First-principles data

MS-B86bl run on hexagonal MgYCu2 in P6_3/mmc finished: formation energy = -0.22 eV/atom
PET-MAD-S 1.6 (machine-learned potential) run on monoclinic HfNbTi2N2 in Pm finished: formation energy = -1.35 eV/atom
optB88-vdW run on orthorhombic BaAg2SnTe4 in I222 finished: formation energy = -0.58 eV/atom
r²SCAN run on Ta2W2CN3 in Pmm2 finished: formation energy = -0.59 eV/atom
PBEsol run on monoclinic K4H2SeSI2 in Pm finished: formation energy = -1.09 eV/atom
r2SCAN-L run on tetragonal La3MnSb in P4mm finished: formation energy = -0.45 eV/atom
PET-OMat-S (machine-learned potential) run on tetragonal BeAg2SnTe4 in I-42m finished: formation energy = -0.18 eV/atom
MS2 run on cubic Ta2MoPd in Fm-3m finished: formation energy = -0.13 eV/atom